Simulation summary

HSE06 predicts that an arsenic dopant on an oxygen site in ZnO (ground-state configuration in each charge state) (remark: not checked against measurements) has a Fermi level above E_V at which the stable charge state changes between 0 and -1, for a hydrostatic volume change of -1.5% of 1.999 eV, a Fermi level above E_V at which the stable charge state changes between 0 and -1, for a hydrostatic volume change of +1.5% of 2.006 eV, a (0/-1) charge transition level above the VBM at -2% biaxial strain in the (001) plane of 2.048 eV, a (0/-1) charge transition level above the VBM at +2% biaxial strain in the (001) plane of 2.089 eV, a (0/-1) charge transition level above the VBM at -1% strain under uniaxial stress along [100], most favorable defect orientation of 2.022 eV and a (0/-1) charge transition level above the VBM at +1% strain under uniaxial stress along [100], most favorable defect orientation of 2.005 eV.